Calculated properties

Q: What does AM05 give for Sn₂Te₂SeS [Pm, no. 6]?
A: The ΔHf is -0.17 eV/atom.

Task: estimate the rSCAN result for Cu₂AuZn₃ [P4/mmm, no. 123].
Answer: ΔHf -0.14 eV/atom

Task: estimate the DFT-PBEsol result for Zn3HfTi2N6 [C2/m].
Answer: ΔHf -0.88 eV/atom

Q: What does DFT-r2SCAN give for NiSiGe [Pmn2₁, no. 31]?
A: The ΔHf is -0.10 eV/atom.